Simulation summary

cubic AsB, silicon incorporated on the boron sublattice neighboring a vacant boron site / r²SCAN / lowest energy found relative to the nearest-neighbour configuration for defects 4.78 Å apart in charge state -2 0.61 eV